Compound, Space group, Functional, Theoretical band gap Eg [eV]
RbSbTe2, R-3m, DD-PBE0, 1.02